DFT results

- antiperovskite ZnCNi3: LAK N(E) within ~0.2 eV of E_F 0.815 states/eV per atom
- PtPd2NiGe4 (Pm, #6), -3% biaxial strain in the (001) plane: PBEsol volume 15 Å^3/atom
- Pt3NiSi4 (Pm, #6), +2% biaxial strain in the (001) plane, other dimensions held: PET-OMAD-S (machine-learned potential) energy relative to the unstrained structure 13.88 meV per atom, average of the two in-plane principal stresses (tension taken as positive) 7.453 GPa
- SiGe (Imm2): RPBE (remark: doubtful: it includes the strain energy of another functional's geometry) ΔE_f 0.0 eV per atom
- Mo4Al2CO (P-3m1, #164): PBE density of states at the Fermi level 0.797 states/eV per atom
- NbWS3Se (P3m1): PBE N(E) within ~0.2 eV of E_F 0.442 states/eV per atom
- spinel Na2WO4: r2SCAN (remark: doubtful: it includes the strain energy of another functional's geometry) ΔE_f -2.3 eV per atom; vs experiment: formation enthalpy = -1547 kJ/mol (cubic, 298 K)
- MoReS4, freestanding sheet: PBE work function φ 4.5 eV
- Mo2VReS8 (Pmm2, #25), +1.2% biaxial strain in the (010) plane: r²SCAN+D3(BJ) volume 18 Å^3/atom
- Cd6S2Se3Te (P3m1): Stillinger-Weber (force field) lowest q = 0 optical phonon frequency ν_opt (minus sign if imaginary) 33.93 cm⁻¹
- Zn3SSeTe (P3m1, #156): MACE-MPA-0 (machine-learned potential) volume 24 Å^3/atom
- GdCu3P3 (P63/mmc, #194): PBE+U lattice parameter along the a axis 3.957 Å, lattice parameter c 18.03 Å
- GdFe6Si6 (P6/mmm, #191): PBE+U max. atomic spin moment m_s 6.960 μ_B
- wurtzite GaP: PBEsol (remark: doubtful) static relative permittivity 12; vs experiment: GaP (cubic, F-43m): static permittivity = 11.11
- Ir2Co3Al5 (P-6m2): PET-OMat-S (machine-learned potential) B_0 117 GPa
- ZrS2 (P21/c, #14): r2SCAN (remark: doubtful: it includes the strain energy of another functional's geometry) relative total energy (P42/nmc phase taken as zero) -171.1 meV per atom